Calculations on Pmmn RuB2(001) on P21/c ZrO2(110) with r²SCAN+rVV10 yield a minimum distance across the interface d_min of 2.05 Å and an interfacial dipole energy of -0.129 eV.
Calculations on the PbSnO₃/SrSnO₃ heterojunction grown on Y₀.₅Bi₀.₅ScO₃(001) with a dielectric-dependent hybrid + spin-orbit coupling yield an E_v(first layer) - E_v(second layer) of 1.16 eV, a computed band gap E_g of the first layer of 3.19 eV and a computed band gap E_g of the second layer of 4.55 eV.
With dielectric-dependent PBE0, we obtain for amorphous Ti₀.₈La₀.₂O₁.₆₃N₀.₁₈ in contact with 4H-SiC (remark: a learned potential made the glass) a computed forbidden gap width of the dielectric of 3.95 eV.
With r²SCAN+rVV10 with HSE06 band edges, we obtain for Sn (100)/rutile-structured TiO₂ (101) an electron barrier height of 0.352 eV.